DFT results

Crystal	Space group	Theory	Mean distance from the Se site to its 3 nearest neighbours [Å]
monoclinic ordered Hf0.75Zr0.25Se2	P2/m	DFT-r2SCAN	2.666